DFT results

* a-InGaZnO$_4$ (cooling rate 270 K/ps), O atom (bonded to 2 Ga and 1 Zn; 2.58 Å from the defect) at an O vacancy (charge 0; the missing O was bonded to 1 In, 1 Ga and 2 Zn; nearest metals Ga at 1.5 Å, In at 1.9 Å, Zn at 2.2 Å, Zn at 2.5 Å and In at 3.5 Å): LAK on r²SCAN geometries (remark: such values missed their lab check; a learned potential made the glass) quadrupole coupling C_Q of ¹⁷O 5.63 MHz
* amorphous SiO$_2$ surface at a coverage of 4.1 Si-CH$_3$ groups per nm², C atom (in a molecule with no bond to the surface; bonded to 3 H and O) of intact adsorbed Hf(MeCp)2Me(OMe), coverage 0.69 per nm²: HSE06 ΔSCF on r²SCAN+rVV10 geometries (remark: its lab check passed, but had no case like this; one small patch, and a learned potential made the glass) core-level C 1s binding energy (from the vacuum level of the adsorbate-free surface, calibrated to one measured line) 290.90 eV